Task: estimate the r2SCAN+rVV10 result for the anatase polymorph of TiO2 with 2 Zn and 4 Sb incorporated substitutionally at Ti sites for every 12 formula units (lowest arrangement found, stress-free, space group Cc) (remark: not checked against measurements).
Answer: ⟨Zn–X⟩ bond length 2.077 Å, minimum bond length around Zn 2.023 Å, Zn effective coordination number 5.9, largest Zn displacement magnitude u_max from ideal positions 0.03 Å, ⟨Ti–X⟩ bond length 1.952 Å and minimum bond length around Ti 1.826 Å